Calculated properties

When an NbOI2-type monolayer of NbOCl2 (at +4% biaxial strain, uniform polarization reversal at fixed lattice) is calculated with DFT (LDA) (remark: not checked against measurements), the switching barrier is 99.83 meV per 8-atom cell.
We ran DFT-PBEsol on the NbOI2-type phase of monolayer NbOI2 (uniform polarization reversal at fixed lattice) (remark: not checked against measurements) and found that its switching barrier is 0.33 meV per 8-atom cell.
When a two-dimensional NbOBr2 monolayer with the NbOI2-type lattice (at -2% strain along the halogen-bridged axis with the other axis held, uniform polarization reversal at fixed lattice) is calculated with DFT-PBEsol (remark: not checked against measurements), the switching barrier is 12.47 meV per 8-atom cell.